{"compound": "ScBi3As4O16", "space_group": "P2", "method": "HISS", "remark": "doubtful", "harmonic mean of the directional hole effective masses [m₀]": 0.826}
{"compound": "cesium nitrate (CsNO3)", "space_group": "R3m", "method": "HSE06", "remark": "doubtful", "harmonic mean of the directional hole effective masses [m₀]": 9.120}
{"compound": "Mg2LaTaO6", "space_group": "R-3", "method": "PBEsol", "remark": "doubtful", "harmonic mean of the directional hole effective masses [m₀]": 1.683}
{"compound": "Li5BiF8", "space_group": "C2/m", "method": "SOGGA11", "remark": "doubtful", "harmonic mean of the directional hole effective masses [m₀]": 3.384}
{"compound": "Ca3SeSiC2", "space_group": "Cmmm", "method": "TM", "remark": "doubtful", "harmonic mean of the directional hole effective masses [m₀]": 0.750}
{"compound": "IrAsTe", "space_group": "Pca21", "method": "optB88-vdW", "harmonic mean of the directional hole effective masses [m₀]": 0.372}
{"compound": "HgZn3S3Se", "space_group": "R3m", "method": "r2SCAN", "harmonic mean of the directional hole effective masses [m₀]": 0.344}
{"compound": "Rb3NbSe3Te", "space_group": "R3m", "method": "r2SCAN", "harmonic mean of the directional hole effective masses [m₀]": 2.430}